{"formula": "cobaltic fluoride", "sg": "I41/amd", "case": "bands: r2scan", "xc": "constrained RPA (on r2SCAN's bands without spin)", "partially screened Coulomb interaction U of the frontier d bands (cRPA) [eV]": 6.2, "cRPA Hund's coupling J for the frontier d bands [eV]": 0.52, "U/W (cRPA, frontier d bands)": 1.51}
{"formula": "VCl3", "sg": "R-3", "xc": "constrained RPA (on PBEsol's bands without spin)", "partially screened Coulomb interaction U of the frontier d bands (cRPA) [eV]": 3.5, "cRPA Hund's coupling J for the frontier d bands [eV]": 0.41, "U/W (cRPA, frontier d bands)": 4.50, "ratio (cost of electron transfer between two ions)/(orbital broadening by hopping)": 2.48}
{"formula": "F2NeOV", "sg": "P4mm", "case": "bands: r2scan", "xc": "constrained RPA (on r2SCAN's bands without spin)", "partially screened Coulomb interaction U of the frontier d bands (cRPA) [eV]": 6.2, "cRPA Hund's coupling J for the frontier d bands [eV]": 0.44, "U/W (cRPA, frontier d bands)": 1.14, "ratio (cost of electron transfer between two ions)/(orbital broadening by hopping)": 4.29}
{"formula": "beta-technetium(III) chloride", "xc": "constrained RPA (on PBEsol's bands without spin)", "partially screened Coulomb interaction U of the frontier d bands (cRPA) [eV]": 2.8, "cRPA Hund's coupling J for the frontier d bands [eV]": 0.26, "U/W (cRPA, frontier d bands)": 0.59, "ratio (cost of electron transfer between two ions)/(orbital broadening by hopping)": 0.56}
{"formula": "copper dinitrate", "sg": "P21/c", "xc": "constrained RPA (on PBEsol's bands without spin)", "partially screened Coulomb interaction U of the frontier d bands (cRPA) [eV]": 3.1, "U/W (cRPA, frontier d bands)": 2.64, "ratio (cost of electron transfer between two ions)/(orbital broadening by hopping)": 2.81}
{"formula": "tetragonal rutile vanadium(IV) oxide", "xc": "constrained RPA (on PBEsol's bands without spin)", "partially screened Coulomb interaction U of the frontier d bands (cRPA) [eV]": 3.2, "cRPA Hund's coupling J for the frontier d bands [eV]": 0.42, "U/W (cRPA, frontier d bands)": 0.54, "ratio (cost of electron transfer between two ions)/(orbital broadening by hopping)": 1.49}
{"formula": "potassium tetrafluorocuprate(II)", "sg": "Cmce", "xc": "constrained RPA (on PBEsol's bands without spin)", "partially screened Coulomb interaction U of the frontier d bands (cRPA) [eV]": 2.7, "U/W (cRPA, frontier d bands)": 5.05, "ratio (cost of electron transfer between two ions)/(orbital broadening by hopping)": 5.44}
{"formula": "double perovskite strontium cobalt tungstate", "sg": "I4/m", "case": "bands: r2scan", "xc": "constrained RPA (on r2SCAN's bands without spin)", "partially screened Coulomb interaction U of the frontier d bands (cRPA) [eV]": 3.7, "cRPA Hund's coupling J for the frontier d bands [eV]": 0.52, "U/W (cRPA, frontier d bands)": 1.22, "ratio (cost of electron transfer between two ions)/(orbital broadening by hopping)": 2.02}
{"formula": "CuF4Tl2", "sg": "Cmce", "xc": "constrained RPA (on PBEsol's bands without spin)", "partially screened Coulomb interaction U of the frontier d bands (cRPA) [eV]": 2.3, "U/W (cRPA, frontier d bands)": 5.66, "ratio (cost of electron transfer between two ions)/(orbital broadening by hopping)": 6.04}